Computed values

hybrid DFT (HSE06) gives a pair made of calcium substituting for aluminum and a missing oxygen atom (Ca_Al–v_O) in alpha-Al2O3 (charge +2, spin 1/2, about C1 symmetry, nucleus: O with 4 Al at 1.87 to 2.01 Å, 2.52 Å from the atom with the most spin) a p contribution to the site's PAW-sphere spin magnetisation of 0.091 electrons.
hybrid DFT (HSE06) gives vanadium substituting for hafnium in m-HfO2 (charge -1, spin 1, about C1 symmetry, nucleus: O with 3 Hf at 2.12 to 2.22 Å and 1 V at 2.15 Å, 2.15 Å from the atom with the most spin) a p contribution to the site's PAW-sphere spin magnetisation of -0.004 electrons.
hybrid DFT (HSE06) gives a pair made of boron substituting for aluminum and scandium substituting for aluminum (B_Al–Sc_Al) in wurtzite AlN (charge -1, spin 1/2, about C1 symmetry, nucleus: N with 1 B at 1.55 Å, 2 Al at 1.91 to 1.93 Å and 1 Sc at 2.11 Å, 2.11 Å from the atom with the most spin) a p contribution to the site's PAW-sphere spin magnetisation of 0.013 electrons.
hybrid DFT (HSE06) predicts that a pair made of nitrogen substituting for oxygen and niobium substituting for zirconium (N_O–Nb_Zr) in monoclinic ZrO2 (charge +1, spin 1/2, on the O site with 3 Zr at a mean 2.09 Å, about C1 symmetry, nucleus: O with 3 Zr at 2.03 to 2.18 Å, 2.81 Å from the atom with the most spin) (remark: this charge is never the stable one) has a p contribution to the site's PAW-sphere spin magnetisation of 0.024 electrons.